Calculated properties

compound, symmetry, system, theory, remark, ¹⁷⁷Hf Fermi contact hyperfine interaction [MHz], dipolar ¹⁷⁷Hf hyperfine coupling constant T (A∥ = a_iso + 2T) [MHz]
monoclinic HfO2, P21/c, "Sr on Hf's site next to interstitial Cu, charge +2, spin 1/2, about C1 symmetry, nucleus: Hf with 7 O at 2.01 to 2.45 Å, 2.04 Å from the atom with the most spin", PBEsol on HSE06 geometries, the isotropic part lacks core polarization, -16.1, -0.77
ordered Hf0.5Zr0.5O2, "Pc, #7", "Ga_Hf-C_O, polar orthorhombic phase, Hf and Zr in alternate (001) planes, charge 0, spin 1/2, on the O site with 2 Hf and 1 Zr at a mean 2.11 Å, about C1 symmetry, nucleus: Hf with 7 O at 2.09 to 2.29 Å, 3.06 Å from the atom with the most spin", DD-PBE0 on HSE06 geometries, this charge is never the stable one; the isotropic part lacks core polarization, 22.9, 1.23